First-principles data

thermal ALD cycle WCl6 → purge → SiH4 → purge for WSi2 on Si-terminated WSi2(112) of the tetragonal phase, doses: 10 Pa for 2 s then 100 Pa for 10 s, with 5 s purges | a mean-field microkinetic model on r2SCAN+rVV10//rev-vdW-DF2 (worse than guessing on published processes) (remark: this model missed its lab check; some by-products' volatility is assumed; saturation is unsure, as dense layers rebuild the surface; no growth of WSi2, with solid WCl2 favoured; that may be false, as this functional puts deposition too far uphill) | net growth per cycle (GPC) of Si at 200 °C 0.00 atoms/nm² | net growth per cycle (GPC) of W at 200 °C 0.00 atoms/nm²
thermal atomic layer deposition of TiSi2 from Ti[N(CH3)2]4 and then SiH3CH3 on the silicon-terminated C54-TiSi2(111) surface, doses: 10 Pa for 2 s then 100 Pa for 10 s, with 5 s purges | a mean-field microkinetic model on r2SCAN+rVV10//rev-vdW-DF2 (worse than guessing on published processes) (remark: this model missed its lab check; growth from the precursor alone may be false; the model has no sink for the precursor's carbon, so any that stays limits growth; saturation is unsure, as dense layers rebuild the surface; no growth of TiSi2, with solid C favoured; that may be false, as this functional puts deposition too far uphill; the precursor alone deposits more if its residues can form a compound) | net growth per cycle (GPC) of Si at 400 °C 0.00 atoms/nm² | net growth per cycle (GPC) of Ti at 400 °C 0.00 atoms/nm²
thermal ALD cycle TaI5 → purge → SiHCl3 → purge → H2 → purge for TaSi2 on the Si-terminated (10-12) surface of TaSi2, doses: 10 Pa for 2 s then 100 Pa for 10 s then 100 Pa for 10 s, with 5 s purges | a mean-field microkinetic model on r2SCAN+rVV10//rev-vdW-DF2 (worse than guessing on published processes) (remark: this model missed its lab check; growth from the precursor alone may be false; saturation is unsure, as dense layers rebuild the surface; etching; that may be false, as this functional puts deposition too far uphill; the amount may depend on the film's assumed reach) | net growth per cycle (GPC) of Si at 400 °C -9.9 atoms/nm² | net growth per cycle (GPC) of Ta at 400 °C -5.0 atoms/nm²